Calculated properties

Formula  Case  Functional  Remark  Result
reactant complex of the gas-phase ligand exchange Mo((CH3)3CN)2Cl2 + AlH3 → MoH((CH3)3CN)2Cl + AlH2Cl  multiplicity = 1  PW6B95-D3(BJ)//ωB97X-D3(BJ)  not checked against measurements  enthalpy at 298 K relative to the separated reactants -126.9 kJ/mol
the aqueous cleavage of the Si-N bond of Si(OH)3-NHSi(OH)3 (a cluster model of silicon nitride) by water (helped by NH3)  3 further explicit waters, etchant at 1 mol/L, an alternative to the lowest path found, associative path  PBE0-D3(BJ)/SMD//B3LYP-D4  this method missed its lab check; ωB97M-V's Si-N barriers are far below those from measured etch rates  Gibbs energy barrier at 25 °C (largest rise from the reactants or any minimum reached first) 59.3 kJ/mol